{"compound": "amorphous SnO2", "system": "reaction Sn-O + HCl → Sn-Cl + H-O of one molecule with one Sn-O bond, at one 1.92 Å bond picked for a low transition state, with the attacked Sn bonded to 6 O, and the leaving O to 2 Sn at an angle of 140° to the bond, before the molecule comes", "method": "r2SCAN+rVV10", "remark": "a learned potential made the glass", "Bader charge on the attacked Sn atom [e]": 2.54, "Bader charge of the leaving oxygen [e]": -1.24}
{"compound": "vitreous ZnSnO3", "system": "reaction Sn-O + H2O → Sn-OH + H-O of one molecule with one Sn-O bond, in the reaction product, at one Sn–O bond (2.02 Å) selected for a low-lying transition state, attacked Sn with 5 O neighbours, leaving O with 1 Zn and 2 Sn neighbours at 117° and 141° to the bond", "method": "r2SCAN+rVV10", "remark": "a learned potential made the glass; other bonds change too", "Bader charge on the attacked Sn atom [e]": 2.54, "Bader charge of the leaving oxygen [e]": -1.30, "partial charge (Bader) on the molecule's O [e]": -1.33, "Bader charge q(H) of the transferred atom [e]": 0.62}